Computed values

With DFT (r2SCAN), we obtain for an orthorhombic La₃Zn₄Ga₄(112) slab (space group Immm, #71) a specific surface energy of 1.1 J m⁻².